Measurements on BaC2 (I4/mmm) find a formation enthalpy of -18 kcal/mol, or -0.26 eV/atom (298 K). We ran DFT-PBE on barium carbide (space group C2/c) and found that its formation energy is -0.02 eV per atom.
We ran DFT-PBEsol on Ca2TiSnO6 (space group Pmm2) (remark: doubtful) and found that its hole effective mass (harmonic mean over directions) is 1.587 m_0.
When ordered Sn0.5Ge0.4Si0.1 (space group Cm) (+3% axial strain in the [010] direction) is calculated with DFT-r2SCAN, the atomic volume is 28.7 A^3/atom.
We ran DFT-r2SCAN on Sc3Y2GaN6 (space group R3) and found that its calculated direct band gap is 2.308 eV.